We ran rVV10 on Sn2WMoS8 (space group P3m1) and found that its calculated highest occupied to lowest unoccupied eigenvalue gap is 0.000 eV.
We ran DFT-HSE06 on a neutral Rb-on-Au antisite in rubidium potassium gold phosphide RbKAuP (space group Ama2) (32-atom cell) and found that its calculated largest gap near E_F is 1.327 eV and its calculated highest occupied to lowest unoccupied eigenvalue gap is 1.327 eV.
We ran PET-OMat-S (machine-learned potential) on an As dopant on a Ge site (site 1 of 11) in Ge₁₁Si₅ (space group P1) (1 in 44) and found that its substitutional energy is 0.16 eV.
When the (010) facet of lanthanum copper oxide La₂Cu₂O₅ (space group Pbam) (5.2 Å film) is calculated with DFT-HSE06 (remark: doubtful), the work function Φ is 4.07 eV.
When a 2D form of TlCl₂Br (space group Cm) (1 layer) is calculated with DFT (LDA) (remark: doubtful), the valence band maximum below the vacuum level is 7.66 eV.
We ran DFT-HSE06 on a neutral Si-on-Mg antisite in Mg₆SiO₈ (space group Fm3̄m) (60-atom cell, from the pure elements) (remark: doubtful: it includes the strain energy of another functional's geometry) and found that its formation enthalpy is 6.15 eV.
We ran DFT-PBEsol on a (11-20) film of Sr2LaTe3 (about 9 Å thick ({110} on the underlying cubic axes), with Ba for the outermost Sr) and found that its work function Φ is 2.72 eV.
When the tantalum sulfide Ta₃S₅ (space group P1) is calculated with DFT-PBEsol, the arithmetic mean of the Voigt and Reuss shear moduli is 70.01 GPa, the polycrystalline Young's modulus (Hill) is 169.8 GPa and the ν_VRH is 0.213.
We ran PET-OMat-S (machine-learned potential) on a Ga dopant on a Pb site in beta-PbO₂ (1 in 8) and found that its substitutional energy is -0.49 eV.
We ran DFT-PBEsol on an Al dopant on a Ga site (next to 8 Ta) in Ta-Ga compound Ta₆Ga₅ (space group P6₃/mmc) (1 in 20) and found that its average DOS within approximately ±0.4 eV of the Fermi level is 0.440 states/eV per atom.
We ran rVV10 on the magnesium scandium bromide MgSc₂Br₆ (space group C2/m) and found that its atomic volume is 26.8 Å³/atom.
When the (001) facet of calcium zinc phosphide CaZnP (space group C2/m) (12.5 Å film) is calculated with DFT-r2SCAN, the surface energy σ is 0.56 J m-2.